First-principles data

crystal; space group; functional; result
tetragonal Ir1 La2 Ni3 Si4; P4mm, no. 99; r2SCAN meta-GGA; "La 5d partial density of states at the Fermi level per eV per La atom 0.67; La 4f partial density of states at the Fermi level per eV per La atom 0.072; Ni 3d partial density of states at the Fermi level per eV per Ni atom 0.60; Ir 5d partial density of states at the Fermi level per eV per Ir atom 0.38; Si 3p partial density of states at the Fermi level per eV per Si atom 0.40"
monoclinic As1 Sb2 Se3 Y6; C2/m, no. 12; r2SCAN+rVV10; "Y 4d partial density of states at the Fermi level per eV per Y atom 0.55; Sb 5s partial density of states at the Fermi level per eV per Sb atom 0.004; Sb 5p partial density of states at the Fermi level per eV per Sb atom 0.10; As 4s partial density of states at the Fermi level per eV per As atom 0.003; As 4p partial density of states at the Fermi level per eV per As atom 0.055; Se 4p partial density of states at the Fermi level per eV per Se atom 0.067"
Sc4FeCu; P4/mmm; r2SCAN meta-GGA; "Sc 3d partial density of states at the Fermi level per eV per Sc atom 0.75; Fe 3d partial density of states at the Fermi level per eV per Fe atom 1.36; Cu 3d partial density of states at the Fermi level per eV per Cu atom 0.14"
monoclinic As4 Ti2 W3; Cm, no. 8; r2SCAN meta-GGA; "Ti 3d partial density of states at the Fermi level per eV per Ti atom 0.52; W 5d partial density of states at the Fermi level per eV per W atom 0.41; As 4s partial density of states at the Fermi level per eV per As atom 0.008; As 4p partial density of states at the Fermi level per eV per As atom 0.095"
tetragonal Pd1 Ti3 Zn2; P4mm, no. 99; r2SCAN meta-GGA; "Ti 3d partial density of states at the Fermi level per eV per Ti atom 0.82; Pd 4d partial density of states at the Fermi level per eV per Pd atom 0.13; Zn 3d partial density of states at the Fermi level per eV per Zn atom 0.011"
orthorhombic B6 Nb2 Ta1 Ti2; Cmmm, no. 65; r2SCAN meta-GGA; "Ti 3d partial density of states at the Fermi level per eV per Ti atom 0.40; Ta 5d partial density of states at the Fermi level per eV per Ta atom 0.22; Nb 4d partial density of states at the Fermi level per eV per Nb atom 0.39; B 2p partial density of states at the Fermi level per eV per B atom 0.041"
orthorhombic Cu1 Ga1 Ti1; Cmcm, no. 63; r2SCAN meta-GGA; "Ti 3d partial density of states at the Fermi level per eV per Ti atom 0.89; Cu 3d partial density of states at the Fermi level per eV per Cu atom 0.079; Ga 4s partial density of states at the Fermi level per eV per Ga atom 0.011; Ga 4p partial density of states at the Fermi level per eV per Ga atom 0.15"
Rh2GeP; Pmc21; r2SCAN meta-GGA; "Rh 4d partial density of states at the Fermi level per eV per Rh atom 0.16; Ge 4s partial density of states at the Fermi level per eV per Ge atom 0.022; Ge 4p partial density of states at the Fermi level per eV per Ge atom 0.088; P 3p partial density of states at the Fermi level per eV per P atom 0.12"
CuMn3I8; C2/m; r2SCAN+U+rVV10; "Cu 3d partial density of states at the Fermi level per eV per Cu atom 0.73; Mn 3d partial density of states at the Fermi level per eV per Mn atom 0.024; I 5p partial density of states at the Fermi level per eV per I atom 0.24"
Hf3Cu4; I4/mmm; r2SCAN meta-GGA; "Hf 5d partial density of states at the Fermi level per eV per Hf atom 0.55; Cu 3d partial density of states at the Fermi level per eV per Cu atom 0.053"
tetragonal Fe3 Ru1; P4/mmm, no. 123; r2SCAN meta-GGA; "Fe 3d partial density of states at the Fermi level per eV per Fe atom 0.42; Ru 4d partial density of states at the Fermi level per eV per Ru atom 1.24"
tetragonal Hf3 P1; P4_2/n, no. 86; r2SCAN meta-GGA; "Hf 5d partial density of states at the Fermi level per eV per Hf atom 0.63; P 3p partial density of states at the Fermi level per eV per P atom 0.058"